TPSS gives a neutral Ge vacancy (next to 4 Si) in SnSi2Ge3 (space group P63mc) (36-atom cell) a theoretical electronic gap between occupied and empty levels of 0.000 eV.
r2SCAN0 predicts that a zinc-on-indium substitution in ordered In$_{0.2}$Al$_{0.8}$P$_{0.4}$As$_{0.6}$ (space group I$\bar{4}$m2) (1 in every 5 substituted) has a theoretical electronic gap between occupied and empty levels of 0.000 eV, a cell spin magnetic moment of 1 μB and a maximum atom-resolved spin moment of 0.076 μB.
PBEsol0 predicts that As substituting for Se (next to 1 Be) in MgBeSe2 (space group Cm) (1 in 24) has a theoretical electronic gap between occupied and empty levels of 1.964 eV, a cell spin magnetic moment of 1 μB and a maximum atom-resolved spin moment of 0.328 μB.
r2SCAN+rVV10 gives a nickel-on-zinc substitution in Cu$_{2}$ZnSiS$_{4}$ (copper zinc silicon sulfide) (space group Pmn2$_{1}$) (1 in every 4 substituted) a theoretical electronic gap between occupied and empty levels of 0.279 eV.